DFT results

Within r²SCAN with HSE06 band edges, In on Ti's site in tetragonal BaTiO3 (P4mm) (in the growth that favours it most, with chemical potentials relative to the elements of -2.98 eV for In and -8.88 eV for Ti) (remark: the perfect host is probably unstable at 0 K; not checked against measurements) is found to have a formation energy with Fermi level at valence band top (charge +1) of 1.00 eV.
Within ωB97M-V//r²SCAN+rVV10, CO adsorbed on α-cristobalite SiO2(101) with 4.9 NH2 per nm² (coverage 0.61 per nm², reacted: CH2NO (with NH2 from the surface, on Si)) (remark: not checked against measurements; the surface is metastable, as it has a lower form; other products may be lower) is found to have a reactive adsorption energy from the gas (negative if exothermic) of -0.30 eV.
Within LC-ωPBE-D3(BJ)/SMD//B3LYP-D4, the aqueous-phase oxidation of InCl2(H2O)-SbH2 (a model cluster for InSb) with Br2 at the In-Sb bond (microsolvated by 3 additional waters, etchant at 1 mol L⁻¹, alternative to the lowest-energy path found, oxidation in a single step) (remark: this method missed its lab check; the metal has fewer neighbors than in many solids, so may react far more easily than its film; the metal may hold too few waters; ωB97M-V's barriers on metals are below measured ones) is found to have a Gibbs energy barrier at 25 °C (largest rise from the reactants or any minimum reached first) of 36.7 kJ/mol.
Within RPBE//rev-vdW-DF2, the reaction CH2OH* → HCHO* + H* on Al-terminated D023-ZrAl3(110) (remark: not checked against measurements) is found to have a reaction energy (each species adsorbed separately) of -0.32 eV.
The reaction Hf(Me2amd)2* + F* + H(Me2amd)(g) → Hf(Me2amd)3* + HF(g) (Me2amd = N,N'-dimethylacetamidinate) at a top Hf atom (originally bonded to 6 F; already out on the surface, 6.3 Å from its lattice site) on m-HfO2(-111) fluorinated to 18.3 F per nm² (reconstructed surface, 1.31 nm² cell) was studied in RPBE//r²SCAN+rVV10 (remark: not checked against measurements; includes a rearrangement of the surface; the surface has many rebuilt forms, and lower ones may exist; the surface is metastable, as it has a lower form), where its reaction energy of the ligand's uptake equals 2.11 eV.
the reaction N2H4* → NH2NH* + H* on Rh(111) precovered with 1.9 (Cp) per nm² (1.57 nm² cell) was studied in optB88-vdW//rev-vdW-DF2 (remark: not checked against measurements), where its reaction energy (each species adsorbed separately) equals -0.30 eV.
Within HSE06 ΔSCF on r²SCAN geometries, an In atom (neighbours O at 2.09, 2.09, 2.28, 2.31 and 2.40 Å; H at 1.89 Å; nearest metal Ga at 2.99 Å; 1.89 Å from the defect) at interstitial H (charge -1; as H on metal; nearest metals In at 1.9 Å, In at 2.0 Å, In at 2.3 Å, Ga at 3.2 Å and In at 3.3 Å) in amorphous In-Ga oxide (In:Ga = 2:1) (remark: not checked against measurements; a learned potential made the glass; usually not the lowest form at this charge; without the cell's charged background, about 0.2 eV higher per unit of positive charge) is found to have a core-level In 3d binding-energy shift (relative to its element's mean in the defect-free film) of -0.02 eV.
The Hf-Al pair (HfZr–AlZr) in baddeleyite (zirconia) (charge 0, spin 1/2, about C1 symmetry, nucleus: Zr with 7 O at 2.03 to 2.33 Å, 2.33 Å from the atom with the most spin) was studied in HSE06 (remark: a lower, rearranged state exists; the isotropic part is numerically unsure by about 3 MHz; the isotropic part lacks core polarization), where its principal ⁹¹Zr hyperfine value (smallest in size) equals 8.23 MHz, its principal ⁹¹Zr hyperfine value (middle in size) equals 8.65 MHz and its principal ⁹¹Zr hyperfine value (largest in size) equals 10.3 MHz.
Within PBEsol on r²SCAN geometries, interstitial O (3.2 Å into the electrode from the electrode's outer plane; nearest its centre are O at 0.0 Å, Ta at 2.0 Å and Ta at 2.0 Å) in a stack of amorphous HfO2 between TaN(001) electrodes with 4.8 more O per nm² (remark: atoms' shifts narrowly missed their lab check; one small model of the interface; the stack has a lower, rebuilt form; includes a wider rearrangement of the stack) is found to have an initial-state N 1s binding-energy shift caused by the defect (one atom 3.2 Å from the defect's centre) of 0.23 eV, an initial-state Ta 4f binding-energy shift caused by the defect (one atom 3.3 Å from the defect's centre) of -0.08 eV, an initial-state Ta 4f binding-energy shift caused by the defect (one atom 3.4 Å from the defect's centre, the lower in value of 2 sorts there) of -0.05 eV, an initial-state Ta 4f binding-energy shift caused by the defect (one atom 3.4 Å from the defect's centre, the higher in value of 2 sorts there) of 0.07 eV, an initial-state Ta 4f binding-energy shift caused by the defect (mean over 2 atoms 3.5 Å from the defect's centre) of -0.23 eV and an initial-state N 1s binding-energy shift caused by the defect (one atom 3.5 Å from the defect's centre) of -0.12 eV.
Within BEEF-vdW on rev-vdW-DF2 geometries, an ordered monolayer of the thiol C18H38S (R-SH → RS* + ½ H2, R = octadecyl) on bare tetragonal W2N(001), of the β-Mo2N type (remark: not checked against measurements; the uncoated surface has a lower, rebuilt form; a small difference, which magnifies errors) is found to have a reaction energy per added molecule (on going from 3.64 to 5.46 per nm², negative if favourable) of -2.5 eV.
NO adsorbed on bare hexagonal La2O3(0001) (coverage 0.83 per nm², intact) was studied in r²SCAN+rVV10, where its net Bader charge on the adsorbate equals -0.16 e, its vacuum level shift on adsorption equals 0.13 eV and its magnitude of the adsorbate's Hirshfeld spin moment equals 0.93 μB.
the gas-phase ligand exchange Rh(C2H5)2Cl + Zn(C2H5)2 → Rh(C2H5)3 + Zn(C2H5)Cl was studied in ωB97X-D3(BJ), where its activation entropy at 298 K and 1 bar (from separated reactants, singlet path) equals -221.4 J/(mol K) and its zero-point contribution to the activation enthalpy (from separated reactants, singlet path) equals 9.1 kJ/mol.
the reaction Hf(CH3O)(MeCp)2(CH3)(NH3)* → Hf(CH3O)(MeCp)2(CH3)(NH2)* + H* on Hf/N-terminated HfN(100) was studied in RPBE//rev-vdW-DF2 (remark: this method puts whole depositions too far uphill), where its reaction energy (each species adsorbed separately) equals -1.22 eV.
Within r2SCAN, an SnS-type monolayer of Si2SeTe (Si and Se above, Si and Te below) (uniform polarization reversal at fixed lattice) (remark: not checked against measurements; the gap closes away from the polar form, so it's sensitive to the k-mesh) is found to have a switching barrier of 611.54 meV per 4-atom cell.
A Ga atom (bonded to 4 O; 3.62 Å from the defect) at an O vacancy holding one H (charge -1; as H on metal; the missing O was bonded to 1 In, 1 Ga and 1 Zn; nearest metals Ga at 1.8 Å, Zn at 1.9 Å, Zn at 2.5 Å, In at 2.7 Å and Ga at 3.6 Å) in amorphous In-Ga-Zn oxide (In:Ga:Zn = 2:1:2) was studied in LAK on r²SCAN geometries (remark: such values missed their lab check; a learned potential made the glass; it may ionize in a larger cell; metals trap two of the electrons, and in HSE06 such forms are almost never as stable as charge +1), where its quadrupole coupling C_Q of ⁷¹Ga equals 17.3 MHz.
the process SiH2(CH3)2 + H2O2 → SiH(OH)(CH3)2 + H2O in the aqueous phase (undissociated solutes at 1 mol L⁻¹ in pure water, no explicit solvent molecules) was studied in ωB97M-V/C-PCM//B3LYP-D4 (remark: checked against only a few measurements), where its Gibbs energy of reaction at 25 °C equals -427.7 kJ/mol.